Sr5Ga2Al3Sn (space group P-6m2), Zn substituting for Ga, 1 in 6; HSE06 hybrid DFT; density of states within about 0.4 eV of the Fermi energy 0.310 states/eV per atom
Ag4BiSb (space group F-43m, No. 216), Si atom occupying a Bi lattice site (SiBi), substitution level 1/4; r²SCAN+SOC; density of states within about 0.4 eV of the Fermi energy 0.381 states/eV per atom
Ta2NbWC3 (space group R3m), neutral W-on-Ta antisite (3-fold site), 28-atom cell; HSE06 hybrid DFT; density of states within about 0.4 eV of the Fermi energy 0.305 states/eV per atom
Sn3Si5C6Ge2 (space group R3m, No. 160); DFT-LDA; density of states within about 0.4 eV of the Fermi energy 0.133 states/eV per atom
Sc4Pt2CuZn (space group C2/m, No. 12); rev-vdW-DF2; density of states within about 0.4 eV of the Fermi energy 0.673 states/eV per atom
Rh4CuAl3 (space group Pmmm, No. 47); HISS; density of states within about 0.4 eV of the Fermi energy 0.247 states/eV per atom
TaS2 (tantalum disulfide) (space group R-3m, No. 166), Cu atom occupying a Ta lattice site (CuTa), substitution level 1/8; HSEsol; density of states within about 0.4 eV of the Fermi energy 0.349 states/eV per atom
HfZr3NbN5 (space group R3m, No. 160), neutral B interstitial (B_i), periodic cell with 30 atoms; HSEsol; density of states within about 0.4 eV of the Fermi energy 0.250 states/eV per atom
Co2B (dicobalt boride) (space group I4/mcm, No. 140), Sb atom occupying a Co lattice site (SbCo), substitution level 1/16; r2SCAN meta-GGA; density of states within about 0.4 eV of the Fermi energy 0.597 states/eV per atom; spin polarisation of the electronic states near the Fermi level -54.80 %; largest local spin magnetic moment μ_spin 1.584 μ_B
LaRhGa3 (space group I4mm); SCAN+rVV10; density of states within about 0.4 eV of the Fermi energy 0.539 states/eV per atom
Ca2Al3Si4 (space group P2_1, No. 4), neutral Si interstitial (Si_i), periodic cell with 36 atoms; r2SCAN meta-GGA; density of states within about 0.4 eV of the Fermi energy 0.357 states/eV per atom
Zr2Co2Al (space group Immm, No. 71); HSE06 hybrid DFT; density of states within about 0.4 eV of the Fermi energy 0.561 states/eV per atom